Relaxed structures from a DFT study of these cases:
- dichlorobis(cyclopentadienyl)hafnium adsorbed on a full inhibitor layer of butanethiol (bound by BuSH → C4H9S* + ½ H2; 6.1 per nm²) on bare W(110)
- the reaction [C4H9S]* + HfCp2Cl2 → Cl* + [C4H9S]Hf(C5H5)2Cl (HfCp2Cl2 = dichlorobis(cyclopentadienyl)hafnium) at a full inhibitor layer of butanethiol (bound by BuSH → C4H9S* + ½ H2; 6.1 per nm²) on bare W(110)
- the reaction HfCp2Cl2 → C10H9Cl2Hf* + H* (by C-H scission; HfCp2Cl2 = dichlorobis(cyclopentadienyl)hafnium) at a full inhibitor layer of butanethiol (bound by BuSH → C4H9S* + ½ H2; 6.1 per nm²) on bare W(110)
- the reaction HfCp2Cl2 → Hf(C5H5)2Cl* + Cl* (HfCp2Cl2 = dichlorobis(cyclopentadienyl)hafnium) at a full inhibitor layer of butanethiol (bound by BuSH → C4H9S* + ½ H2; 6.1 per nm²) on bare W(110)
- dichlorobis(cyclopentadienyl)hafnium adsorbed on a full inhibitor layer of butanethiol (bound by BuSH → C4H9S* + ½ H2; 6.1 per nm²), less one molecule per cell, on bare W(110)
- the reaction HfCp2Cl2 → Hf(C5H5)2Cl* + Cl* (HfCp2Cl2 = dichlorobis(cyclopentadienyl)hafnium) at a full inhibitor layer of butanethiol (bound by BuSH → C4H9S* + ½ H2; 6.1 per nm²), less one molecule per cell, on bare W(110)
- the reaction HfCp2Cl2 → C10H9Cl2Hf* + H* (by C-H scission; HfCp2Cl2 = dichlorobis(cyclopentadienyl)hafnium) at a full inhibitor layer of butanethiol (bound by BuSH → C4H9S* + ½ H2; 6.1 per nm²), less one molecule per cell, on bare W(110)
- the reaction [C4H9S]* + HfCp2Cl2 → Cl* + [C4H9S]Hf(C5H5)2Cl (HfCp2Cl2 = dichlorobis(cyclopentadienyl)hafnium) at a full inhibitor layer of butanethiol (bound by BuSH → C4H9S* + ½ H2; 6.1 per nm²), less one molecule per cell, on bare W(110)

They can include metastable forms and reference structures, such as a clean host or a free molecule. Learned potentials proposed many of the starting structures, and made any amorphous part.

A slab (C42Cl2H82HfS8W84), relaxed in r2SCAN+rVV10 with the first 42 atoms held:
219
Lattice="12.9382 0 0 -5.9863 11.47 0 0 0 32.5" pbc="T T F"
W 3.862 0.273 6
W 11.586 0.819 6
W 6.373 1.365 6
W 1.159 1.912 6
W 8.883 2.458 6
W 3.669 3.004 6
W -1.545 3.55 6
W 6.179 4.096 6
W 0.965 4.643 6
W 8.69 5.189 6
W 3.476 5.735 6
W -1.738 6.281 6
W 5.986 6.827 6
W 0.772 7.374 6
W 8.497 7.92 6
W 3.283 8.466 6
W -1.931 9.012 6
W 5.793 9.558 6
W 0.579 10.104 6
W -4.635 10.651 6
W 3.09 11.197 6
W 0 0 8.235
W 7.724 0.546 8.235
W 2.51 1.092 8.235
W 10.235 1.639 8.235
W 5.021 2.185 8.235
W -0.193 2.731 8.235
W 7.531 3.277 8.235
W 2.317 3.823 8.235
W 10.042 4.37 8.235
W 4.828 4.916 8.235
W -0.386 5.462 8.235
W 7.338 6.008 8.235
W 2.124 6.554 8.235
W -3.09 7.101 8.235
W 4.635 7.647 8.235
W -0.579 8.193 8.235
W 7.145 8.739 8.235
W 1.931 9.285 8.235
W -3.283 9.832 8.235
W 4.441 10.378 8.235
W -0.772 10.924 8.235
W 3.858 0.276 10.455
W 11.582 0.813 10.483
W 6.375 1.358 10.46
W 1.168 1.912 10.488
W 8.882 2.466 10.464
W 3.681 3.005 10.461
W -1.548 3.559 10.487
W 6.171 4.102 10.461
W 0.957 4.629 10.482
W 8.694 5.186 10.456
W 3.465 5.727 10.496
W -1.743 6.292 10.461
W 5.983 6.825 10.465
W 0.77 7.36 10.495
W 8.489 7.919 10.46
W 3.277 8.458 10.45
W -1.923 9.007 10.46
W 5.801 9.565 10.484
W 0.579 10.1 10.465
W -4.628 10.654 10.464
W 3.092 11.208 10.483
W 7.711 0.555 12.615
W 2.515 1.084 12.621
W 5.017 2.172 12.649
W -0.226 2.676 12.599
W 7.515 3.27 12.646
W 10.033 4.37 12.622
W 4.826 4.93 12.646
W 7.338 5.995 12.648
W 2.163 6.618 12.612
W -3.099 7.09 12.649
W -0.565 8.197 12.645
W 7.16 8.731 12.615
W -3.28 9.812 12.643
W 4.409 10.324 12.61
W -0.785 10.918 12.647
W 4.633 7.626 12.686
W 1.912 9.274 12.686
W 10.209 1.63 12.767
W 2.331 3.806 12.778
W -0.407 5.465 12.776
W 6.958 11.443 12.769
S 0.557 3.969 14.429
S 11.161 0.124 14.487
S 4.123 3.474 14.529
S -1.535 6.901 14.531
S 6.373 7.272 14.488
S 0.785 10.661 14.491
S -4.119 11.115 14.546
S 9.06 3.143 14.553
H 3.794 0.475 15.74
H 6.618 1.28 15.672
H 8.854 5.236 15.737
H 8.272 8.102 15.708
H 5.886 4.548 15.774
H -1.417 8.978 15.758
H 4.572 8.96 15.839
H 3.092 9.856 15.821
C 7.153 0.357 15.917
H 8.225 0.564 15.886
H 2.413 1.567 15.938
H 0.076 8.028 15.948
C 7.201 8.16 15.925
H 6.897 9.209 15.875
C 2.725 0.52 15.969
C 9.408 4.322 15.975
C 4.819 4.432 15.987
H 10.477 4.552 15.95
H 4.344 5.417 15.956
C -1.016 7.983 15.978
C 4.823 11.054 16.24
H -1.256 2.612 16.338
C 0.479 3.882 16.276
C 4.042 9.765 16.357
H 0.26 1.749 16.454
H 1.518 3.912 16.615
H -0.01 4.81 16.584
H 10.277 0.431 16.681
H 5.808 10.989 16.712
C -0.257 2.656 16.786
H 4.98 2.679 17.209
H 7.917 3.429 17.232
H 7.16 6.462 17.229
H -2.638 7.307 17.208
C 6.822 7.504 17.235
H -0.356 11.065 17.221
C 0.73 11.218 17.232
C 4.561 3.69 17.281
C 8.982 3.686 17.282
C -1.548 7.413 17.276
H 5.731 7.463 17.325
H 1.173 10.223 17.342
H -3.269 10.278 17.262
C -3.623 11.317 17.278
H 9.514 2.734 17.413
H 3.483 3.562 17.43
H -1.152 6.402 17.429
H 3.525 7.254 17.416
H 2.031 8.168 17.391
H -4.715 11.258 17.368
C 3.786 9.374 17.809
C 2.994 8.077 17.902
H 6.627 1.592 18.34
C -0.346 2.705 18.312
H 6.221 4.554 18.344
H 4.74 9.271 18.339
H 3.247 10.181 18.32
C 7.106 0.611 18.429
H 4.017 0.655 18.399
H 8.185 0.806 18.397
H 8.685 5.512 18.382
C 7.4 8.232 18.445
H 8.493 8.243 18.376
H -1.587 9.281 18.35
H 7.092 9.284 18.413
C 2.928 0.579 18.492
H 2.561 1.61 18.49
C 5.145 4.407 18.495
C 9.243 4.576 18.494
H 10.299 4.866 18.508
C -1.189 8.27 18.487
H -0.1 8.377 18.54
H 10.896 1.371 18.612
H -0.887 3.616 18.589
H 4.708 5.41 18.563
H 12.463 0.575 18.714
H 0.659 2.83 18.727
H 2.799 7.778 18.934
C 11.926 1.496 18.953
H 5.336 2.656 19.769
H 7.818 3.609 19.816
C 4.894 3.656 19.794
C 8.871 3.902 19.808
H 7.274 6.566 19.838
H -2.793 7.525 19.752
C 6.962 7.611 19.766
C -1.71 7.671 19.786
H -0.315 11.226 19.819
C -3.419 11.38 19.812
C 0.756 11.438 19.76
Cl 1.524 5.324 19.89
H 5.872 7.629 19.858
H -3.04 10.355 19.853
H 1.287 10.49 19.887
H -4.504 11.331 19.943
H 11.902 1.592 20.042
H 9.464 2.996 19.966
H 3.824 3.542 19.977
H -1.246 6.698 19.964
H 7.003 0.611 20.604
H -1.104 4.22 20.636
H 7.381 8.147 20.621
H -1.488 8.316 20.642
H 2.983 0.458 20.661
H 5.312 4.185 20.653
H 9.039 4.561 20.663
H 1.013 8.243 20.711
H 3.53 7.474 21.235
C -0.842 4.29 21.679
C 1.399 7.959 21.678
H 0.456 2.509 21.985
C 2.731 7.557 21.955
Hf 1.271 5.533 22.277
H -1.822 6.187 22.298
C -0.026 3.386 22.39
C -1.2 5.342 22.55
Cl 3.131 4.159 22.927
C 0.658 7.869 22.873
H -0.386 8.113 22.993
C 2.812 7.237 23.324
C 0.092 3.859 23.721
C -0.629 5.065 23.822
H 3.686 6.865 23.834
C 1.53 7.402 23.894
H 0.671 3.397 24.504
H -0.736 5.67 24.709
H 1.271 7.236 24.928

A slab (C32H72S8W84), relaxed in r2SCAN+rVV10 with the first 42 atoms held:
196
Lattice="12.9382 0 0 -5.9863 11.47 0 0 0 27.5" pbc="T T F"
W 3.862 0.273 6
W 11.586 0.819 6
W 6.373 1.365 6
W 1.159 1.912 6
W 8.883 2.458 6
W 3.669 3.004 6
W -1.545 3.55 6
W 6.179 4.096 6
W 0.965 4.643 6
W 8.69 5.189 6
W 3.476 5.735 6
W -1.738 6.281 6
W 5.986 6.827 6
W 0.772 7.374 6
W 8.497 7.92 6
W 3.283 8.466 6
W -1.931 9.012 6
W 5.793 9.558 6
W 0.579 10.104 6
W -4.635 10.651 6
W 3.09 11.197 6
W 0 0 8.235
W 7.724 0.546 8.235
W 2.51 1.092 8.235
W 10.235 1.639 8.235
W 5.021 2.185 8.235
W -0.193 2.731 8.235
W 7.531 3.277 8.235
W 2.317 3.823 8.235
W 10.042 4.37 8.235
W 4.828 4.916 8.235
W -0.386 5.462 8.235
W 7.338 6.008 8.235
W 2.124 6.554 8.235
W -3.09 7.101 8.235
W 4.635 7.647 8.235
W -0.579 8.193 8.235
W 7.145 8.739 8.235
W 1.931 9.285 8.235
W -3.283 9.832 8.235
W 4.441 10.378 8.235
W -0.772 10.924 8.235
W 3.857 0.275 10.454
W 11.583 0.813 10.485
W 6.376 1.357 10.459
W 1.167 1.913 10.489
W 8.882 2.465 10.465
W 3.682 3.003 10.458
W -1.548 3.558 10.488
W 6.171 4.101 10.46
W 0.958 4.629 10.482
W 8.694 5.185 10.454
W 3.466 5.728 10.496
W -1.745 6.292 10.457
W 5.982 6.825 10.465
W 0.771 7.362 10.496
W 8.487 7.919 10.459
W 3.278 8.459 10.452
W -1.923 9.006 10.46
W 5.8 9.566 10.486
W 0.579 10.1 10.465
W -4.629 10.653 10.464
W 3.093 11.207 10.486
W 7.71 0.554 12.618
W 2.514 1.083 12.622
W 5.016 2.17 12.645
W -0.227 2.675 12.603
W 7.514 3.269 12.644
W 10.032 4.369 12.623
W 4.826 4.928 12.648
W 7.338 5.994 12.646
W 2.164 6.62 12.615
W -3.1 7.09 12.645
W -0.568 8.197 12.648
W 7.159 8.73 12.617
W -3.281 9.811 12.643
W 4.411 10.328 12.622
W -0.785 10.917 12.646
W 4.632 7.627 12.688
W 1.914 9.274 12.688
W 10.21 1.627 12.771
W 2.337 3.805 12.769
W -0.413 5.471 12.768
W 6.954 11.443 12.771
S 0.575 4.002 14.406
S 11.167 0.13 14.507
S 9.055 3.139 14.547
S 4.125 3.464 14.527
S -1.543 6.896 14.529
S 6.375 7.264 14.489
S 0.784 10.657 14.49
S -4.113 11.112 14.543
H 6.602 1.259 15.697
H 8.279 8.077 15.712
H 3.813 0.42 15.751
H 5.896 4.51 15.792
H 8.824 5.212 15.759
H -1.426 8.956 15.785
H 4.586 8.964 15.844
H 3.107 9.86 15.834
C 7.141 0.337 15.933
H 8.212 0.55 15.91
C 7.209 8.135 15.933
H 6.907 9.185 15.897
C 2.744 0.474 15.983
H 2.445 1.526 15.976
C 9.382 4.299 15.988
C 4.826 4.404 15.996
H 10.449 4.536 15.976
H 4.364 5.394 15.971
C -1.031 7.957 15.993
H 0.061 7.999 15.97
C 0.579 4.042 16.251
C 4.837 11.052 16.268
C 4.055 9.762 16.372
H 0.358 1.922 16.525
H -1.154 2.793 16.481
H 1.633 4.091 16.536
H 0.097 4.986 16.516
H 10.296 0.428 16.72
H 5.826 10.982 16.733
C -0.127 2.846 16.859
H 4.979 2.648 17.219
H 7.877 3.4 17.224
H 7.171 6.423 17.223
H -2.665 7.304 17.223
C 6.833 7.466 17.239
H -3.266 10.201 17.233
H -0.368 11.01 17.216
C 0.715 11.177 17.238
C 8.947 3.636 17.279
C 4.547 3.654 17.282
C -1.571 7.371 17.281
H 5.743 7.426 17.329
H 1.169 10.185 17.338
C -3.615 11.241 17.272
H 9.46 2.671 17.382
H 3.467 3.508 17.401
H -1.216 6.34 17.398
H 3.545 7.234 17.381
H 2.046 8.142 17.365
H -4.708 11.183 17.351
C 3.792 9.345 17.816
C 3.004 8.042 17.882
H 3.246 10.139 18.338
H 4.016 0.555 18.42
H 8.148 0.759 18.432
H 6.584 1.532 18.377
C -0.122 2.928 18.384
H 6.175 4.485 18.418
H 8.716 5.45 18.414
H 8.506 8.191 18.388
H -1.548 9.198 18.417
H 4.743 9.235 18.35
H 7.108 9.236 18.428
C 2.928 0.466 18.511
C 7.071 0.554 18.452
H 2.549 1.493 18.541
C 5.089 4.377 18.512
C 9.232 4.489 18.511
H 10.3 4.731 18.539
H 4.688 5.396 18.538
C -1.164 8.177 18.511
C 7.412 8.183 18.455
H -0.073 8.271 18.536
H 11.117 1.624 18.725
H 0.912 3.024 18.737
H -0.631 3.847 18.697
H -0.266 0.8 18.761
H 2.806 7.733 18.911
C -0.78 1.723 19.041
H 5.14 2.639 19.817
H 7.76 3.561 19.812
C 4.746 3.659 19.811
C 8.825 3.807 19.811
H 7.278 6.509 19.835
H -2.742 7.444 19.814
C -1.654 7.55 19.81
C 6.972 7.556 19.772
H -3.029 10.195 19.81
C -3.416 11.217 19.806
H -0.359 11.158 19.826
C 0.715 11.355 19.77
H 3.663 3.59 19.943
H -1.228 6.552 19.945
H 5.883 7.582 19.869
H 1.228 10.395 19.875
H -4.499 11.156 19.935
H 9.376 2.873 19.951
H -0.765 1.798 20.13
H 6.974 0.506 20.626
H 7.398 8.082 20.629
H 2.981 0.264 20.676
H 5.156 4.181 20.678
H 9.023 4.444 20.676
H -1.373 8.153 20.676

A slab (C32H72S8W84), relaxed in r2SCAN+rVV10 with the first 42 atoms held:
196
Lattice="12.9382 0 0 -5.9863 11.47 0 0 0 27.5" pbc="T T F"
W 3.862 0.273 6
W 11.586 0.819 6
W 6.373 1.365 6
W 1.159 1.912 6
W 8.883 2.458 6
W 3.669 3.004 6
W -1.545 3.55 6
W 6.179 4.096 6
W 0.965 4.643 6
W 8.69 5.189 6
W 3.476 5.735 6
W -1.738 6.281 6
W 5.986 6.827 6
W 0.772 7.374 6
W 8.497 7.92 6
W 3.283 8.466 6
W -1.931 9.012 6
W 5.793 9.558 6
W 0.579 10.104 6
W -4.635 10.651 6
W 3.09 11.197 6
W 0 0 8.235
W 7.724 0.546 8.235
W 2.51 1.092 8.235
W 10.235 1.639 8.235
W 5.021 2.185 8.235
W -0.193 2.731 8.235
W 7.531 3.277 8.235
W 2.317 3.823 8.235
W 10.042 4.37 8.235
W 4.828 4.916 8.235
W -0.386 5.462 8.235
W 7.338 6.008 8.235
W 2.124 6.554 8.235
W -3.09 7.101 8.235
W 4.635 7.647 8.235
W -0.579 8.193 8.235
W 7.145 8.739 8.235
W 1.931 9.285 8.235
W -3.283 9.832 8.235
W 4.441 10.378 8.235
W -0.772 10.924 8.235
W 3.856 0.273 10.454
W 11.585 0.818 10.482
W 6.376 1.357 10.457
W 1.164 1.916 10.493
W 8.885 2.462 10.47
W 3.682 3.002 10.454
W -1.542 3.558 10.492
W 6.171 4.101 10.459
W 0.959 4.631 10.482
W 8.692 5.183 10.455
W 3.465 5.729 10.498
W -1.746 6.291 10.454
W 5.983 6.825 10.466
W 0.772 7.362 10.498
W 8.487 7.919 10.456
W 3.277 8.458 10.45
W -1.922 9.007 10.459
W 5.795 9.566 10.485
W 0.578 10.1 10.466
W -4.632 10.655 10.471
W 3.095 11.202 10.485
W 7.713 0.556 12.615
W 2.514 1.082 12.62
W 5.019 2.173 12.639
W -0.234 2.659 12.625
W 7.514 3.27 12.647
W 10.032 4.365 12.624
W 4.826 4.932 12.646
W 7.334 5.998 12.648
W 2.167 6.625 12.617
W -3.101 7.093 12.639
W -0.563 8.198 12.648
W 7.16 8.731 12.614
W -3.279 9.81 12.645
W 4.429 10.354 12.611
W -0.78 10.916 12.65
W 4.635 7.636 12.687
W 1.922 9.28 12.687
W 10.209 1.627 12.761
W 2.344 3.797 12.765
W -0.419 5.472 12.765
W 6.957 11.438 12.768
S 0.6 4.039 14.401
S 9.05 3.166 14.55
S 4.12 3.463 14.52
S -1.543 6.886 14.515
S 6.383 7.282 14.494
S 0.796 10.676 14.494
S -4.12 11.125 14.535
S 11.166 0.145 14.598
H 6.539 1.255 15.72
H 8.297 8.036 15.731
H 4.89 9.465 15.71
H 3.392 10.38 15.703
H 3.762 0.525 15.756
H 5.835 4.612 15.776
H 8.771 5.237 15.757
H -1.358 8.926 15.792
C 7.117 0.354 15.947
H 8.178 0.616 15.927
C 7.228 8.134 15.943
H 6.97 9.195 15.903
C 4.462 10.451 15.901
C 2.691 0.515 15.981
H 2.329 1.546 15.976
C 9.33 4.327 15.993
C 4.777 4.432 15.989
H 10.395 4.571 15.998
H 4.249 5.39 15.976
C -1.003 7.911 15.993
H 0.091 7.913 15.976
C 0.755 4.266 16.229
H 1.828 4.246 16.427
H 0.375 5.27 16.429
H 0.381 2.207 16.717
H -1.05 3.204 16.72
C 0.009 3.198 17.001
H 5.117 2.713 17.229
H 7.801 3.479 17.238
H 7.143 6.437 17.249
H -2.669 7.336 17.218
C 6.815 7.483 17.247
H -3.237 10.234 17.218
H -0.365 10.993 17.241
C 0.719 11.161 17.246
C 4.563 3.659 17.274
C 8.883 3.659 17.279
C -1.574 7.335 17.274
H 5.72 7.453 17.31
H 1.176 10.166 17.31
C 4.772 10.971 17.291
H -4.722 11.152 17.347
C -3.633 11.256 17.266
H 10.352 0.514 17.401
H 9.349 2.668 17.353
H 3.508 3.38 17.371
H -1.281 6.283 17.372
H 5.859 11.07 17.411
H 4.621 9.061 18.27
H 3.131 9.973 18.257
H 3.965 0.631 18.426
H 8.179 0.696 18.444
H 6.631 1.501 18.411
H 6.055 4.679 18.444
H 8.816 5.477 18.435
H 8.471 8.239 18.398
H -1.432 9.145 18.43
H 7.053 9.256 18.437
C 4.214 10.07 18.389
C 2.881 0.494 18.511
C 7.099 0.512 18.47
C 0.15 3.4 18.507
C 4.985 4.453 18.508
C 9.234 4.468 18.523
H 4.473 5.423 18.504
C -1.115 8.099 18.512
H -0.019 8.12 18.537
C 7.377 8.21 18.465
H 2.456 1.503 18.553
H 10.321 4.601 18.565
H 1.214 3.437 18.77
H -0.262 4.378 18.784
H 11.333 2.256 19.044
H -0.113 1.323 19.051
C -0.542 2.298 19.295
H 5.184 2.745 19.837
C 4.684 3.717 19.807
H 7.658 3.712 19.812
C 8.746 3.813 19.808
H -2.742 7.469 19.809
C -1.649 7.492 19.804
C 6.952 7.577 19.783
H -2.997 10.214 19.795
C 4.519 10.587 19.789
H -0.341 11.14 19.846
C -3.438 11.215 19.795
C 0.738 11.306 19.782
H 10.091 0.119 19.936
H 9.165 2.809 19.921
H 3.611 3.534 19.911
H -1.301 6.462 19.923
H 7.289 6.539 19.851
H 5.862 7.574 19.88
H 1.225 10.331 19.871
H -4.519 11.093 19.908
H 5.597 10.652 19.958
H -0.455 2.445 20.373
H 7.022 0.438 20.643
H 7.362 8.119 20.638
H 4.099 9.937 20.558
H 2.918 0.274 20.676
H 5.01 4.289 20.677
H 9.031 4.393 20.688
H -1.321 8.058 20.678

A slab (C42Cl2H82HfS8W84), relaxed in r2SCAN+rVV10 with the first 42 atoms held:
219
Lattice="12.9382 0 0 -5.9863 11.47 0 0 0 32.5" pbc="T T F"
W 3.862 0.273 6
W 11.586 0.819 6
W 6.373 1.365 6
W 1.159 1.912 6
W 8.883 2.458 6
W 3.669 3.004 6
W -1.545 3.55 6
W 6.179 4.096 6
W 0.965 4.643 6
W 8.69 5.189 6
W 3.476 5.735 6
W -1.738 6.281 6
W 5.986 6.827 6
W 0.772 7.374 6
W 8.497 7.92 6
W 3.283 8.466 6
W -1.931 9.012 6
W 5.793 9.558 6
W 0.579 10.104 6
W -4.635 10.651 6
W 3.09 11.197 6
W 0 0 8.235
W 7.724 0.546 8.235
W 2.51 1.092 8.235
W 10.235 1.639 8.235
W 5.021 2.185 8.235
W -0.193 2.731 8.235
W 7.531 3.277 8.235
W 2.317 3.823 8.235
W 10.042 4.37 8.235
W 4.828 4.916 8.235
W -0.386 5.462 8.235
W 7.338 6.008 8.235
W 2.124 6.554 8.235
W -3.09 7.101 8.235
W 4.635 7.647 8.235
W -0.579 8.193 8.235
W 7.145 8.739 8.235
W 1.931 9.285 8.235
W -3.283 9.832 8.235
W 4.441 10.378 8.235
W -0.772 10.924 8.235
W -1.754 6.301 10.443
W 3.278 8.451 10.426
W 3.86 0.278 10.456
W 11.579 0.825 10.492
W 6.381 1.354 10.458
W 1.164 1.912 10.508
W 8.874 2.467 10.454
W 3.682 3.001 10.461
W -1.544 3.55 10.478
W 6.171 4.102 10.463
W 0.953 4.637 10.476
W 8.692 5.186 10.458
W 3.463 5.724 10.504
W 5.986 6.825 10.464
W 0.783 7.37 10.483
W 8.48 7.923 10.457
W -1.922 9.004 10.466
W 5.796 9.571 10.498
W 0.573 10.094 10.469
W -4.627 10.65 10.464
W 3.09 11.198 10.488
W 7.717 0.537 12.63
W 2.517 1.086 12.635
W 5.037 2.169 12.645
W 7.542 3.252 12.645
W 10.061 4.368 12.64
W -0.403 5.457 12.622
W 7.353 6.005 12.637
W 2.149 6.602 12.646
W 7.151 8.721 12.634
W -3.296 9.814 12.626
W 4.382 10.29 12.64
W -0.785 10.932 12.644
W 10.23 1.627 12.699
W -0.187 2.711 12.657
W 4.85 4.922 12.652
W -3.077 7.093 12.66
W 4.614 7.618 12.668
W -0.587 8.181 12.701
W 1.907 9.255 12.666
W 2.366 3.79 12.788
W -5.968 11.464 12.797
S 11.168 0.217 14.43
S 0.615 4.26 14.416
S 0.841 10.487 14.448
S 4.114 3.454 14.501
S 6.226 7.278 14.45
S -4.196 11.083 14.529
S 9.01 3.255 14.585
S -1.718 7.222 14.676
H 5.484 5.026 15.713
H 3.589 0.505 15.831
H 2.248 1.669 15.754
H 9.527 5.307 15.803
H 7.042 9.136 15.774
H -1.639 9.403 15.771
C 2.507 0.625 15.939
H 7.664 0.802 15.858
C 4.641 4.404 16.019
C 8.918 4.432 16.046
C 6.435 8.261 16.024
C -2.095 8.444 16.026
H -3.182 8.562 16.036
C 1.573 11.193 16.017
H 7.869 4.734 16.094
C 0.503 4.891 16.149
H 1.071 5.831 16.143
H 2.551 10.711 16.058
C 11.067 0.802 16.182
H 10.1 1.305 16.211
H 11.85 1.567 16.226
H -0.563 5.117 16.245
H 5.402 8.554 16.235
H 3.805 5.07 16.263
Cl 2.78 7.542 16.789
H 5.979 2.968 16.894
H 8.06 7.177 16.945
C 5.016 3.442 17.129
H 2.059 3.785 17.14
H -0.268 11.298 17.117
H 4.284 2.63 17.185
H 0.486 2.984 17.169
H 10.436 3.474 17.23
C 0.982 3.961 17.238
C 7.021 7.453 17.161
H 4.419 10.494 17.214
H 6.157 10.716 17.215
C 0.733 10.86 17.229
C 1.988 0.124 17.271
C 9.373 3.736 17.312
H 6.456 6.522 17.262
H -0.473 7.804 17.289
C -1.568 7.863 17.324
H 0.622 9.772 17.291
H -3.914 10.502 17.306
C 5.209 11.251 17.288
H 0.923 0.36 17.361
H 8.829 2.788 17.425
H -1.922 6.828 17.416
H 3.806 0.507 18.345
H 7.581 0.982 18.393
H 2.648 1.817 18.419
H 5.745 5.019 18.402
H 9.664 5.545 18.43
H 7.469 9.187 18.353
C 2.738 0.728 18.453
C 5.088 4.146 18.482
C 6.929 8.239 18.466
C -2.025 8.645 18.546
H -3.118 8.727 18.528
H -1.641 9.669 18.495
C 1.388 11.381 18.505
C 11.102 0.511 18.63
C 0.683 4.603 18.596
C 9.15 4.587 18.556
H -0.387 4.843 18.639
H 8.085 4.826 18.638
H 5.88 8.502 18.634
H 2.358 10.886 18.627
H 10.163 1.073 18.659
H 11.9 1.264 18.683
H 4.096 4.543 18.726
H 1.217 5.56 18.651
H 6.566 2.823 19.351
H 8.516 7.214 19.543
H 1.973 8.242 19.515
H 5.541 0.148 19.643
C 5.583 3.236 19.595
H 4.109 6.715 19.561
H 4.9 2.397 19.747
H 0.55 2.743 19.708
C 7.47 7.495 19.679
C 0.538 11.156 19.748
C 2.234 0.218 19.796
H 2.132 3.524 19.809
C 1.056 3.711 19.769
H 10.694 3.675 19.781
C 9.627 3.909 19.833
C -1.587 7.986 19.843
H 4.428 10.279 19.785
C 5.193 11.057 19.836
H 1.173 0.443 19.924
H 6.904 6.578 19.865
H -2.011 6.98 19.925
H -0.499 7.881 19.881
H 0.384 10.089 19.927
H -3.632 10.605 19.877
H 6.162 10.558 19.897
H 9.094 2.969 20.002
C 3.845 7.409 20.346
C 2.668 8.201 20.344
H 5.661 3.77 20.543
H 6.996 0.117 20.634
H 2.773 0.681 20.625
H 7.405 8.115 20.576
H 0.779 4.17 20.72
H 9.463 4.544 20.707
H -1.909 8.553 20.72
H 11.03 0.142 20.766
H -0.563 6.047 21.54
C 4.56 7.676 21.529
C 2.678 8.983 21.531
H 5.467 7.184 21.842
H 1.94 9.714 21.816
Hf 2.42 6.683 22.263
C 3.833 8.634 22.29
Cl 3.651 4.639 22.438
C 0.018 6.32 22.406
H -0.078 8.547 22.396
C 0.25 7.641 22.88
H 4.15 9.086 23.217
H 0.623 4.351 23.277
C 0.597 5.427 23.353
C 1.002 7.56 24.078
C 1.204 6.19 24.372
H 1.344 8.394 24.673
H 1.765 5.797 25.206
